First-principles data

Within r2SCAN, Al₄Mo₂Sc in I4/mmm, tetragonal is found to have an energy of formation of -0.40 eV per atom.

Within r2SCAN, BeLi₄N₂ in P6₃/mmc, hexagonal is found to have an energy of formation of -0.68 eV per atom.

AlI₃ in C2/m, monoclinic was studied in r2SCAN+D4, where its energy of formation equals -0.72 eV per atom. Experiment gives AlI3 (P21/c) a formation enthalpy of -309.62 kJ/mol, or -0.80225 eV/atom.

AuNa₂Sb in Cmcm, orthorhombic was studied in PBE, where its energy of formation equals -0.47 eV per atom.

AlSbO4 in I41md was studied in r2SCAN, where its energy of formation equals -2.31 eV per atom.

rock-salt NpO in Fm3̄m, cubic was studied in r2SCAN, where its energy of formation equals -2.75 eV per atom.

AlAg₂Sc in Fm3̄m, cubic was studied in PBE, where its energy of formation equals -0.34 eV per atom.

Within r2SCAN, Na2Rh3CuB4 in C222 is found to have an energy of formation of -0.16 eV per atom.

Within r2SCAN, AgF3 in P6122 is found to have an energy of formation of -1.14 eV per atom.

SnVF8 in Imm2 was studied in r2SCAN+rVV10, where its energy of formation equals -2.85 eV per atom.

CoF₄ in Cmc2₁, orthorhombic was studied in r2SCAN, where its energy of formation equals -1.75 eV per atom.

Within r2SCAN, ZnGeTeO₆ in P312, trigonal is found to have an energy of formation of -1.43 eV per atom.

Within PBE, ErPt2Si in R-3m is found to have an energy of formation of -1.03 eV per atom.

Within r2SCAN+rVV10, NbFr₂OF₅ in I4mm, tetragonal is found to have an energy of formation of -3.25 eV per atom.

FeAsSe in Pmn2₁, orthorhombic was studied in PBEsol, where its energy of formation equals -0.37 eV per atom.

Within PBE, AlKGeO₄ in Cc, monoclinic is found to have an energy of formation of -2.25 eV per atom.

Mg₄K₃Se₄Br₃ in Pmc2₁, orthorhombic was studied in r2SCANh, where its energy of formation equals -1.69 eV per atom.

Sn₃TlSrCs₃ in C2/m, monoclinic was studied in r2SCAN, where its energy of formation equals -0.42 eV per atom.

Zr5MnTl3 in P63/mcm was studied in r2SCAN, where its energy of formation equals -0.11 eV per atom.

PaPd2In in P63/mmc was studied in r2SCAN, where its energy of formation equals -0.59 eV per atom.

KFeVO4 in Cc was studied in r2SCAN+U, where its energy of formation equals -2.15 eV per atom.

Within r2SCAN, ZnPtC₄N₄ in P4₂/mcm, tetragonal is found to have an energy of formation of 0.09 eV per atom.

Ru₂SrO₆ in P3̄1m, trigonal was studied in r2SCAN, where its energy of formation equals -1.67 eV per atom.

NbCI in Pmmn, orthorhombic was studied in r2SCAN+D3, where its energy of formation equals -0.29 eV per atom.

Within r2SCAN, SnZnK₂ in Cmcm, orthorhombic is found to have an energy of formation of -0.25 eV per atom.

Within r2SCAN, Co₉P₄ in Pm3̄m, cubic is found to have an energy of formation of -0.29 eV per atom.

GaCuFe₆ in Fm3̄m, cubic was studied in r2SCAN, where its energy of formation equals 0.00 eV per atom.

Within r2SCAN, Ir₆Mn₆Tc in Pmmm, orthorhombic is found to have an energy of formation of -0.38 eV per atom.

Within r2SCAN0, cubic perovskite MgCsCl₃ is found to have an energy of formation of -2.29 eV per atom.

GeO2 in Pa-3 was studied in HSE06, where its energy of formation equals -1.45 eV per atom. In the lab, GeO2 (hexagonal, P3121) shows a formation enthalpy of -132.58 kcal/mol, or -1.9164 eV/atom (298 K, fluorine bomb calorimetry).

Within r2SCANh, HfTi2O6 in C2/m is found to have an energy of formation of -3.30 eV per atom.

Within r2SCAN+rVV10, BeMnTi in Cmcm, orthorhombic is found to have an energy of formation of -0.14 eV per atom.